Within DFT-r2SCAN, orthorhombic HfNiAl4 (Cmcm) is found to have a reflectance (450 nm) of 61 %, a reflectance (550 nm) of 61 %, a reflectance (633 nm) of 58 % and a reflectance (650 nm) of 58 %.
tetragonal CaY2Pd (P4/mmm) was studied in DFT-r2SCAN, where its reflectance (450 nm) equals 51 %, its reflectance (550 nm) equals 56 %, its reflectance (633 nm) equals 61 % and its reflectance (650 nm) equals 60 %.